{"compound": "monoclinic Mg3Ni4P4", "space_group": "C2/m", "system": "point defect V_{Mg} (q = 0) (6-fold site), 33-atom cell, from the pure elements", "method": "SOGGA", "remark": "doubtful: it includes the strain energy of another functional's geometry", "defect formation energy [eV]": 1.57}
{"compound": "KLuO2", "space_group": "P63/mmc", "method": "optPBE-vdW", "orientationally averaged effective hole mass (harmonic average) [mₑ]": 1.234}
{"compound": "tetragonal Sc4AsSe4", "space_group": "I4/m", "system": "(110) surface plane, 6.0 Å film", "method": "r2SCAN+rVV10", "work function Φ [eV]": 3.78}
{"compound": "tetragonal SrYGa4", "space_group": "I-4m2", "method": "r2SCAN+SOC", "density of electronic states g(E) within roughly 0.4 eV on either side of the Fermi level [states/eV per atom]": 0.512}
{"compound": "tetragonal MgPd5Al4", "space_group": "P4/mmm", "system": "(110) surface plane, 8.6 Å film", "method": "rev-vdW-DF2", "theoretical energy gap [eV]": 0.00}
{"compound": "orthorhombic TiIrP", "space_group": "Pnma", "system": "point defect P_{Ti} (q = 0), 24-atom cell", "method": "HSEsol", "density of electronic states g(E) within roughly 0.4 eV on either side of the Fermi level [states/eV per atom]": 0.236}
{"compound": "tetragonal BaPtGa3", "space_group": "I4mm", "system": "(100) surface plane, 11.2 Å film", "method": "r2SCAN", "theoretical energy gap [eV]": 0.00}
{"compound": "Co3Pd", "space_group": "I4/mmm", "method": "r2SCAN", "ΔHf [eV/atom]": 0.03}
{"compound": "monoclinic CsAuClF2", "space_group": "C2/m", "system": "(010) surface plane, 9.8 Å film", "method": "HSE06", "surface energy γ [J/m2]": 0.12}
{"compound": "monoclinic Hf4Nb2Al3C3", "space_group": "C2/c", "system": "point defect C_{i} (q = 0), 24-atom cell", "method": "r2SCAN", "density of electronic states g(E) within roughly 0.4 eV on either side of the Fermi level [states/eV per atom]": 0.346}
{"compound": "BaPd4BiP2", "space_group": "P4/mmm", "system": "neutral Pd vacancy, 32-atom cell, from the pure elements", "method": "PET-OMat-S (machine-learned potential)", "defect formation energy [eV]": 1.06}
{"compound": "tetragonal Cr2Fe5", "space_group": "I4/mmm", "system": "(001) surface plane, 9.6 Å film", "method": "r2SCAN", "density of electronic states g(E) within roughly 0.2 eV on either side of the Fermi level [states/eV per atom]": 0.746, "spin polarization near the Fermi level [%]": 45.55}
{"compound": "Nb2TiSiC4", "space_group": "P3m1", "system": "Ta substituting for Nb (site 2 of 2), 1 in 8", "method": "HSE06", "density of electronic states g(E) within roughly 0.4 eV on either side of the Fermi level [states/eV per atom]": 0.307}
{"compound": "ScIn3GaN5", "space_group": "R3m", "system": "neutral In vacancy (site 2 of 3), 30-atom cell, from the pure elements", "method": "PBEsol", "defect formation energy [eV]": 6.37}
{"compound": "La4RuAu", "space_group": "C2/c", "system": "(110) surface, 13.9 Å film", "method": "HSE06", "theoretical energy gap [eV]": 0.00}
{"compound": "wurtz-stannite Ag2ZnSiS4", "method": "HSE06", "theoretical widest gap in the density of states around EF [eV]": 2.510, "theoretical ε(lowest unoccupied) − ε(highest occupied) [eV]": 2.510, "expt.": "Ag2ZnSiS4 (Pc): optical gap 3.28 eV"}